First-principles data

gaseous SiEtF, name: ethylfluorosilicon; ωB97M-V//ωB97X-D3(BJ); spin multiplicity of the lowest electronic state 1